| Formula | Space group | Method | Result |
|---|---|---|---|
| potassium erbium double sulfate (KEr(SO$_{4}$)$_{2}$) | P2$_{1}$/c | r2SCAN | number of 3p electrons per potassium atom in filled states 6.0; occupied K 3p band centre relative to the VBM -10.83 eV; number of 5d electrons per erbium atom in filled states 1.2; occupied Er 5d band centre relative to the VBM -4.26 eV; number of 3p electrons per sulfur atom in filled states 1.2; occupied S 3p band centre relative to the VBM -6.12 eV |
| LaAc$_{5}$P$_{6}$ | C2/m | r²SCAN+rVV10 | ΔH$_{f}$ -1.75 eV atom⁻¹ |
| Rb$_{2}$BaInSb$_{2}$ | Pmc2$_{1}$ | r²SCAN+rVV10 | theoretical bandgap energy 0.00 eV |
| CdZnO$_{2}$ | Pmn2$_{1}$ | r2SCAN | stiffness coefficient c$_{44}$ 46.3 GPa; stiffness coefficient c$_{55}$ 40.8 GPa; stiffness coefficient c$_{66}$ 13.1 GPa |
| Cs$_{2}$PaI$_{6}$ | Fm$\bar{3}$m | r²SCAN+rVV10 | electron effective mass 8.20 m₀ |
| Y$_{2}$NiIrZn | Imm2 | r2SCAN | EFG V$_{zz}$ (Zn) 9.26 ×10²¹ V/m²; asymmetry parameter η of the Zn EFG tensor 0.49; magnitude of the Zn quadrupole coupling constant 27.3 MHz; highest nuclear quadrupole resonance frequency of zinc 7.85 MHz |
| Ba$_{3}$Si$_{23}$ | Pm$\bar{3}$n | r2SCAN | closest Si–Si contact distance 2.34 Å; shortest Ba–Si distance 3.49 Å |
| NaTi2O4 | Pnma | r²SCAN+U | slope of ln(magnetic moment) vs. ln(volume) 0.26; bulk modulus 157 GPa |
| Pd$_{6}$BAs$_{2}$ | P2$_{1}$/c | r2SCAN | average Bader volume of Pd 16.3 Å^3; average Bader volume of B 6.1 Å^3; average Bader volume of As 15.4 Å^3 |
| La2Au4Ga3Sn | P-4m2 | r2SCAN | C$_{abs}$/V of a small sphere in water (400–700 nm) 20 μm²/μm³; C$_{abs}$/V of a small sphere in water (700–1350 nm) 6.4 μm²/μm³ |
| Hf$_{4}$GeSb$_{7}$ | Pm | r2SCAN | number of 5d electrons per hafnium atom in filled states 3.2; centre of gravity of the occupied Hf 5d states with respect to the Fermi energy -2.63 eV; number of 4s electrons per germanium atom in filled states 1.5; centre of gravity of the occupied Ge 4s states with respect to the Fermi energy -8.41 eV; number of 4p electrons per germanium atom in filled states 2.8; centre of gravity of the occupied Ge 4p states with respect to the Fermi energy -3.40 eV |
| Fe$_{3}$Sb(PO$_{4}$)$_{4}$ | Pm | r²SCAN+U | total DOS at the Fermi energy calculated with SOC 0.11 per eV per atom |
| La$_{3}$Pd$_{2}$Ge$_{7}$ | P2/m | r2SCAN | real dielectric function ε$_{1}$(633 nm) -3.6; imaginary part of the dielectric function at 633 nm 24 |
| Sc$_{3}$CoRh$_{2}$ | P4/mmm | r2SCAN | interband part of Im ε(ω) at a photon energy of 3 eV 11; interband part of Im ε(ω) at a photon energy of 5 eV 14 |
| ScTi$_{4}$N$_{5}$ | Immm | r2SCAN | EFG V$_{zz}$ (Sc) -2.22 ×10²¹ V/m²; asymmetry parameter η of the Sc EFG tensor 0.23; magnitude of the Sc quadrupole coupling constant 11.8 MHz; highest nuclear quadrupole resonance frequency of scandium 2.52 MHz |
| Y$_{2}$Bi$_{2}$O$_{7}$ | P2$_{1}$ | r2SCAN | energy above the hull (EAH) 76 meV atom⁻¹; cohesive energy E$_{c}$ 5.29 eV atom⁻¹; ρ 7.34 g/cm³; ΔH$_{f}$ (incl. SOC) -2.235 eV atom⁻¹ |